First-principles data

When the Mg_{Al}-Ca_{Al} complex in AlN (aluminium nitride) (charge -1, spin 1/2, about Cs symmetry, nucleus: Al with 4 N at 1.87 to 1.90 Å, 4.5 Å from the atom with the most spin, mean of 2 alike) is calculated with r2SCAN on HSE06 geometries (remark: rough, as it's sensitive to the k-mesh; the isotropic part lacks core polarization), the isotropic hyperfine parameter a for ²⁷Al is 3.29 MHz and the ²⁷Al dipolar hyperfine coupling b (A_∥ = a_iso + 2b) is 1.54 MHz.

When N on O's site next to a vacancy of O in theta-Al2O3 (C2/m) (charge 0, spin 1/2, on the O site with 3 Al at a mean 1.83 Å and the O site with 4 Al at a mean 1.93 Å, about Cs symmetry, nucleus: Al with 4 O at 1.87 to 1.95 Å and 1 N at 1.89 Å, 3.43 Å from the atom with the most spin, mean of 2 alike) is calculated with DD-PBE0 on HSE06 geometries (remark: this charge is never the stable one; the isotropic part lacks core polarization), the isotropic hyperfine parameter a for ²⁷Al is 3.16 MHz and the ²⁷Al dipolar hyperfine coupling b (A_∥ = a_iso + 2b) is 3.80 MHz.